## C6H9N2O5P [Cc]
r²SCAN+rVV10 results
H–O nearest-neighbor distance: 1.01 Å
H–N nearest-neighbor distance: 1.02 Å
C–H nearest-neighbor distance: 1.08 Å
C–O nearest-neighbor distance: 1.24 Å
dNN(C–C): 1.38 Å
P–O nearest-neighbor distance: 1.51 Å

## BaAg4Si2 [#65]
r2SCAN meta-GGA results
dNN(Si–Si): 2.44 Å
Ag–Si nearest-neighbor distance: 2.63 Å
Ba–Ag nearest-neighbor distance: 3.39 Å

## Ba5Au4Zn [#123]
r2SCAN meta-GGA results
Ba–Au nearest-neighbor distance: 3.45 Å
Ba–Zn nearest-neighbor distance: 3.51 Å

## CeCo9Ga4 [#140]
r2SCAN meta-GGA results
dNN(Co–Co): 2.34 Å
Co–Ga nearest-neighbor distance: 2.41 Å
Ce–Ga nearest-neighbor distance: 3.27 Å

## Zn2Ga3 [#12]
r2SCAN meta-GGA results
dNN(Ga–Ga): 2.65 Å
dNN(Zn–Zn): 2.65 Å

## RbKSnO3 [#15]
r2SCAN meta-GGA results
Sn–O nearest-neighbor distance: 1.94 Å
K–O nearest-neighbor distance: 2.55 Å
Rb–O nearest-neighbor distance: 2.93 Å

## RbAg2F6 [P4/mmm]
r2SCAN meta-GGA results
Ag–F nearest-neighbor distance: 2.05 Å
Rb–F nearest-neighbor distance: 2.92 Å

## MgFePd4Ga2 [#123]
r2SCAN meta-GGA results
Fe–Pd nearest-neighbor distance: 2.63 Å
Pd–Ga nearest-neighbor distance: 2.63 Å
Mg–Pd nearest-neighbor distance: 2.69 Å

## Ba8Mg2Au [#12]
r2SCAN meta-GGA results
Ba–Au nearest-neighbor distance: 3.33 Å
Ba–Mg nearest-neighbor distance: 3.76 Å

## Cs2InGaS4 [#70]
r²SCAN+rVV10 results
Ga–S nearest-neighbor distance: 2.30 Å
In–S nearest-neighbor distance: 2.46 Å
Cs–S nearest-neighbor distance: 3.66 Å

## cubic U3Si
r2SCAN meta-GGA results
U–Si nearest-neighbor distance: 3.00 Å
dNN(U–U): 3.00 Å

## EuHfF7 [P21]
r2SCAN meta-GGA results
Hf–F nearest-neighbor distance: 2.00 Å
Eu–F nearest-neighbor distance: 2.22 Å